First-principles data

crystal; space group; system; theory; calculated E_gap [eV]
Pb2CdS2Se; Immm; -; RS-DDH; 0.81
Pd3In; Fm-3m; -; hybrid DFT (HSE06); 0.00
Ge2Bi2S2Te3; R3m; ε_biax = +1.6% in the (0001) plane, all other strains zero; rev-vdW-DF2; 0.47
Ti6O; P-31m; +2% uniaxial strain along [0001], other dimensions held; hybrid DFT (HSE06); 0.00